When [WO2(OH)2(H2O)2] (solvent: water) (singlet state, octahedral geometry) is calculated with B3LYP-D4/C-PCM with 12 explicit outer waters, the mean bond length from W to oxo is 1.749 Å, the mean bond length from W to hydroxide is 1.935 Å, the mean bond length from W to water is 2.311 Å, the mean number of hydrogen bonds donated to the outer waters is 5.3 and the mean number of hydrogen bonds accepted from the outer waters is 5.3.